| Formula | Space group | Theory | Total magnetic moment per atom [μB per atom] |
|---|---|---|---|
| Li2AgGaSiS5 | P21 | DFT-HSE06 | 0.00 |